Calculated properties

When the band of the Si-O stretch of O bonded to Hf and Si (mixed with the Si-O stretch of OH bonded to Si; motion of the slab's own bonds; one mode per cell) at the reacting site before the step O-H* + O-Hf(C5H5)(NMe2)2* → (O)2Hf(C5H5)(NMe2)* + HNMe2 (earlier: HfCp(NMe2)3 binds at O-H and loses NMe2 as HNMe2) on a-SiO2 surface at a coverage of 4.1 OH/nm² (cell covering 1.5 square nanometres) is calculated with rev-vdW-DF2 (remark: one small patch, and a learned potential made the glass), the average length of the stretching bonds is 1.627 angstrom.